Calculated properties

Calculations on AlIrCa (Pnma, orthorhombic) with r²SCAN yield a bulk elastic modulus of 99 GPa.
Calculations on Pt2Mg4H (I-42m, tetragonal) with GGA-PBEsol yield a bulk elastic modulus of 88 GPa.
Calculations on WTaKSi4N8 (Pmm2, orthorhombic) with r²SCAN yield a bulk elastic modulus of 133 GPa.
Calculations on Bi2SbAsO8 (P-1) with r2SCAN+rVV10 yield a bulk elastic modulus of 130 GPa.
Calculations on ordered Mg0.75Zn0.25Po (P-43m, cubic) with r2SCAN+rVV10 yield a bulk elastic modulus of 36 GPa.
With r2SCAN+rVV10, we obtain for MgPb4Se5 (C2/m, monoclinic) a bulk elastic modulus of 53 GPa.
With r2SCAN+rVV10, we obtain for ordered In0.2Al0.8As (P21, monoclinic) a bulk elastic modulus of 74 GPa.
Calculations on Sn2CuCoHf2 (Pmn21, orthorhombic) with r²SCAN yield a bulk elastic modulus of 125 GPa.
Calculations on Re2Ba2O9 (Pnma, orthorhombic) with r²SCAN yield a bulk elastic modulus of 31 GPa.
Calculations on tellurium(IV) oxide (Fm-3m, cubic) with r²SCAN yield a bulk elastic modulus of 181 GPa. Measurements on TeO2 (tetragonal, P41212) find a bulk modulus of 43.22 GPa (298 K, isothermal, Hill average from single-crystal constants, ultrasonic pulse).
With r²SCAN, we obtain for Al5Zr2Si (P21/m, monoclinic) a bulk elastic modulus of 114 GPa.
With r²SCAN, we obtain for Be8Ni4Co (I4/mmm, tetragonal) a bulk elastic modulus of 179 GPa.
With r²SCAN, we obtain for rock-salt zirconium monoarsenide a bulk elastic modulus of 126 GPa.
Calculations on In5AgS8 (F-43m, cubic) with r²SCAN yield a bulk elastic modulus of 73 GPa.
Calculations on silver chromium thiophosphate (R3, rhombohedral) with r²SCAN yield a bulk elastic modulus of 40 GPa.
Calculations on yttrium tungstate (P-1, triclinic) with r²SCAN yield a bulk elastic modulus of 77 GPa.